## gas-phase reaction AlEt3(py) → AlEt3 + pyridine, py: pyridine
PBE0-D3(BJ) results
remark: this method missed its lab check
bond dissociation enthalpy, ΔH_298: 113.7 kJ/mol
entropy of reaction at 298 K and 1 bar: 166 J/(mol K)

## gas-phase reaction Hf(MeCp)Cl3 → Hf(MeCp)Cl2 + Cl
ωB97M-V//PBE0-D3(BJ) results
remark: not checked against measurements
bond dissociation enthalpy, ΔH_298: 490.5 kJ/mol
Gibbs free energy of reaction at 298 K and 1 bar: 448 kJ/mol
Gibbs free energy of reaction at 500 K and 1 bar: 419 kJ/mol
Gibbs free energy of reaction at 700 K and 1 bar: 391 kJ/mol

## the gas-phase reaction ReCp(CO)2(PH3) → ReCp(CO)(PH3) + CO
ωB97M-V//PBE0-D3(BJ) results
remark: not checked against measurements; a ground state's spin is unsure
bond dissociation enthalpy, ΔH_298: 283.9 kJ/mol
Gibbs free energy of reaction at 298 K and 1 bar: 237 kJ/mol
Gibbs free energy of reaction at 500 K and 1 bar: 203 kJ/mol
Gibbs free energy of reaction at 700 K and 1 bar: 170 kJ/mol

## gas-phase reaction Si(hmds)(OMe)3 → Si(OMe)3 + hmds, hmds: bis(trimethylsilyl)amido
ωB97M-V//PBE0-D3(BJ) results
remark: not checked against measurements
bond dissociation enthalpy, ΔH_298: 518.4 kJ/mol
Gibbs free energy of reaction at 298 K and 1 bar: 448 kJ/mol
Gibbs free energy of reaction at 500 K and 1 bar: 400 kJ/mol
Gibbs free energy of reaction at 700 K and 1 bar: 352 kJ/mol